Calculated properties

| crystal | space group | method | Hubbard-I promotion energy of an f electron into empty conduction states [eV] |
|---|---|---|---|
| europium scandium oxide EuScO3 | R-3 | PBEsol | 7.6 |